Simulation summary

Task: estimate the r2SCAN result for HfN (space group Fm-3m, No. 225) (shear plane (111), shear direction [11-2], remaining stresses zero) (remark: past the first instability in r2SCAN).
Answer: strain normal to the plane (at 28% shear strain) 6.8 %, strain normal to the plane (at 31.5% shear strain) 8.4 %, strain normal to the plane (at 35% shear strain) 10.3 %, strain normal to the plane (at 38.5% shear strain) 12.4 %, strain normal to the plane (at 42% shear strain) 14.6 % and strain normal to the plane (at 45.5% shear strain) 17.0 %

Task: estimate the rev-vdW-DF2 result for the band of the symmetric N-H stretch of hydrogen-bonded NH2 bonded to Si (6 modes per cell) at the reacting site before the step N-H* + HfCl4 → N-HfCl3* + HCl on β-Si3N4(10-10) (NH2: 4.5 nm⁻², NH: 4.5 nm⁻²) (lateral cell size 1.3 nm²).
Answer: mean length of the stretching bonds 1.027 Å

Q: What does DD-RSH-CAM give for P on Ti's site in tetragonal PbTiO3 (space group P4mm) (remark: this method missed its lab check)?
A: The transition level below conduction band (0/-1) is 0.25 eV.

Task: estimate the HSE06 result for a pair made of a Cd dopant on a Ga site and a P dopant on a N site (CdGa–PN) in wurtzite GaN (charge 0, spin 1/2, about Cs symmetry, nucleus: N with 3 Ga at 1.90 to 1.92 Å and 1 Cd at 2.13 Å, 3.46 Å from the atom with the most spin, mean of 3 alike).
Answer: principal ¹⁴N hyperfine value (smallest in size) 0.80 MHz, principal ¹⁴N hyperfine value (middle in size) 0.86 MHz, principal ¹⁴N hyperfine value (largest in size) 12.3 MHz and core-polarization part of the isotropic ¹⁴N hyperfine coupling -3.77 MHz